Computed values

We ran r2SCAN on neutral v_S (site 1 of 3) in TiSn3S7Se [R3m, #160] (24-atom cell, from the pure elements) and found that its E_form is 1.3 eV.

When Mn2VS4 [C2/m] is calculated with PBEsol, the electronic DOS in a window of about ±0.2 eV centered on the Fermi energy is 0.738 states/eV per atom, the spin polarization around the Fermi energy is -38.43 % and the largest local magnetic moment (spin contribution) is 2.051 μ_B.

We ran HISS on neutral v_Cu (site 1 of 4) in Cu8In3Sn [Cm, #8] (36-atom cell) and found that its electronic DOS in a window of about ±0.4 eV centered on the Fermi energy is 0.176 states/eV per atom.

We ran r²SCAN+SOC on Ru2Al11Pb [Imm2, #44] (close pair) (remark: doubtful: it includes the strain energy of another functional's geometry) and found that its pair association energy (negative favors association) is 0.214 eV.

When the (010) surface of La3Al3Si [Imm2] (6.6 Å film) is calculated with LDA, the work function Φ is 3.3 eV.

When a (100) slab of La3Cu [Imm2, #44] (3.6 Å film) is calculated with BEEF-vdW (remark: doubtful: it includes the strain energy of another functional's geometry), the surface energy per unit area is 0.9 J m⁻².

We ran PBEsol on neutral As_Al (next to 1 As and 3 Sb) in In2Al2AsSb3 [Pm, #6] (32-atom cell, from the pure elements) and found that its E_form is 1.4 eV.

We ran r²SCAN+D3(BJ) on HfVS2Se2 [Cm, #8] and found that its calculated band-gap energy is 0.0 eV.

When Si substituting for Ga (site 3 of 4) in Ga4Al3P2As5 [R3m] (1 in 12) is calculated with SevenNet-0 (machine-learned potential), the energy of substitution is 0.6 eV.

When a (100) slab of Fe5Pt5Pd2 [C2/m, #12] (12.1 Å film) is calculated with MS1, the work function Φ is 4.6 eV.

When Se_N in HfMoN [P4/nmm, #129] (1 in 8) is calculated with PBEsol+U, the electronic DOS in a window of about ±0.4 eV centered on the Fermi energy is 0.383 states/eV per atom.

We ran optB88-vdW on a (010) slab of FeIr4Rh3 [C2/m, #12] (5.4 Å film) (remark: doubtful: it includes the strain energy of another functional's geometry) and found that its surface energy per unit area is 3.2 J m⁻².

When a (100) film of ScCoC2 (about 12 Å thick, with Ir for the outermost Co) is calculated with GAM, the electronic DOS in a window of about ±0.2 eV centered on the Fermi energy is 0.295 states/eV per atom.

When a (010) slab of Sr2Ag2ZrS5 [C2/m, #12] (5.8 Å film) is calculated with HSE06, the surface energy per unit area is 0.8 J m⁻².

When a (11-20) slab of PtCoGe [P3m1, #156] (4.0 Å film) is calculated with r2SCAN (remark: doubtful), the work function Φ is 4.7 eV.

We ran PBEsol on Co3Ni2Si5 [P4/mmm, #123] and found that its electronic DOS in a window of about ±0.2 eV centered on the Fermi energy is 0.663 states/eV per atom, its G_VRH is 41.40 GPa, its Young's modulus (Voigt–Reuss–Hill average) is 116.8 GPa, its elastic constant C11 is 242.6 GPa, its elastic constant C12 is 215.3 GPa and its elastic constant C13 is 197.0 GPa.

When a neutral Zr vacancy in ZrPd2Sb [P63/mmc] (32-atom cell) is calculated with PBEsol, the electronic DOS in a window of about ±0.4 eV centered on the Fermi energy is 0.579 states/eV per atom.

We ran PBEsol on a (010) film of Ni3AsS (about 13 Å thick (on the ordered crystal's own axes), with Se for the outermost S) and found that its mean distance to the closest neighbouring atom is 2.237 Å, its thickness between the outermost atoms is 11.59 Å and its substituent–host NN distance in the slab is 2.296 Å.

We ran EAM (force field) on Au7Ag6 [R-3m, #166] and found that its lowest Γ-point phonon frequency excluding acoustic modes (imaginary reported as negative) is 24.90 cm⁻¹.

When a (100) slab of Ti3Ta [Imm2, #44] (4.2 Å film) is calculated with HSE06, the electronic DOS in a window of about ±0.2 eV centered on the Fermi energy is 0.442 states/eV per atom.

We ran HSE06 on a (110) slab of Y2NiZn [P4/mmm, #123] (4.8 Å film) and found that its electronic DOS in a window of about ±0.2 eV centered on the Fermi energy is 0.604 states/eV per atom.

We ran r2SCAN on Ru3FeGa2 [P4/mmm, #123] and found that its a-axis length is 2.983 Å and its c lattice constant is 8.951 Å.

We ran PBEsol on neutral v_F in Mn2SnF6 [P-31m, #162] (27-atom cell, from the pure elements) and found that its E_form is 4.9 eV.

We ran HISS on IrCo2 [P-6m2, #187] (remark: not the ground state) and found that its electronic DOS in a window of about ±0.2 eV centered on the Fermi energy is 0.370 states/eV per atom.